First-principles data

Task: estimate the PBEsol result for HgLi$_{4}$Hf (#12).
Answer: mean interatomic distance between lithium and its 10 nearest neighbouring atoms 2.914 Å